r2SCAN+rVV10 gives SiH3Cl adsorbed on fluorinated α-Al2O3(0001), with 15.3 bridging F per nm² (coverage 0.73 per nm², intact) a shortest nonbonded distance from adsorbate Cl to surface Al of 3.81 Å, a largest change in Si-Cl bond length on adsorption of 0.005 Å and a largest change in Si-H bond length on adsorption of 0.001 Å.